Crystal  Symmetry  Functional  Remark  Mixing enthalpy with respect to I4mm Sr$_4$Sb$_2$O and I4mm Pb$_4$Sb$_2$O [meV atom⁻¹]
Sr$_3$PbSb$_2$O  I4mm  LAK  doubtful: it includes the strain energy of another functional's geometry  -73.20
Sr$_2$Pb$_2$Sb$_2$O  I4mm  SevenNet-0 (machine-learned potential)  doubtful: the cell and its end members may not have kept one structure  -49.26
SrPb$_3$Sb$_2$O  Imm2  DFT-r2SCAN  doubtful: the cell and its end members may not have kept one structure  -48.88